Simulation summary

r2SCAN meta-GGA run on MgAg2Zn2 (C2/m) finished: mean Bader basin volume (Mg) = 5.9 Å³, mean Bader basin volume (Ag) = 21.1 Å³, mean Bader basin volume (Zn) = 16.4 Å³
r2SCAN+U+rVV10 shifted to the HSE06 gap run on BaHgMnBr4 (P2_1/m) finished: refractive index at long wavelengths = 1.96, electronic permittivity = 3.83, refractive index at 589 nm = 2.03, birefringence at long wavelengths = 0.106, birefringence at 589 nm = 0.140, Abbe number = 18
r2SCAN meta-GGA run on Hf3Ti2Al (Cmmm) finished: sizes of spin moments (with spin-orbit coupling, Ti) = 1.15 μB
r2SCAN+U run on Pu7AsBr12 (R-3) finished: band centre from the Fermi level (filled shells, As 4p) = -2.88 eV, electrons per atom (filled shells, Br 4p) = 5.3, band centre from the Fermi level (filled shells, Br 4p) = -5.01 eV
r2SCAN meta-GGA run on LaMgPd4Sb2 (R-3m) finished: quadrupole coupling size (Mg) = 0.965 MHz, highest NQR line (Mg) = 0.289 MHz, field gradient Vzz (Sb) = -2.86 ×10²¹ V/m², field gradient's asymmetry (Sb) = 0.00, quadrupole coupling size (Sb) = 37.5 MHz, highest NQR line (Sb) = 11.3 MHz
r2SCAN meta-GGA run on NiRh6Pd (C2/m) finished: formation energy = 0.05 eV/atom
r2SCAN meta-GGA run on Au8In2Sn (Immm) finished: field gradient Vzz (In) = -6.39 ×10²¹ V/m², field gradient's asymmetry (In) = 0.21, quadrupole coupling size (In) = 119 MHz, highest NQR line (In) = 19.8 MHz, field gradient Vzz (Sn) = 6.04 ×10²¹ V/m², field gradient's asymmetry (Sn) = 0.28
r2SCAN meta-GGA run on LaCuZn4 (P-6m2) finished: formation energy = -0.33 eV/atom
r2SCAN meta-GGA run on Rh8AuB5 (C2/m) finished: states at Fermi level with spin-orbit coupling = 0.45 per eV per atom
r2SCAN+rVV10 run on CsNpCl6 (R-3m) finished: electron mass (in the ab plane) = 25 m_e, electron mass (along c) = 44 m_e
r2SCAN meta-GGA run on Ni5Zn4Ga (P4/mmm) finished: colour CIELAB (L*) = 79, colour CIELAB (a*) = 0.00, colour CIELAB (b*) = 16, colour CIELAB (C*) = 16
r2SCAN meta-GGA run on Hf5Ga3S (P6_3/mcm) finished: states at the Fermi level per eV per atom of its element (Hf 5d) = 0.79, states at the Fermi level per eV per atom of its element (Ga 4s) = 0.005, states at the Fermi level per eV per atom of its element (Ga 4p) = 0.18, states at the Fermi level per eV per atom of its element (S 3p) = 0.089